{"compound": "Cs3KAg2Sb2", "space_group": "Pm", "method": "revPBE", "calculated direct band gap [eV]": 1.181}